Calculated properties

Formula & Space group & Case & Theory & Remark & Surface energy per unit area [J/m²] \\
\hline
cubic TiB$_{12}$ & No. 225 & (110) surface & r2SCAN+rVV10 & perhaps lowered by a distortion & 3.0 \\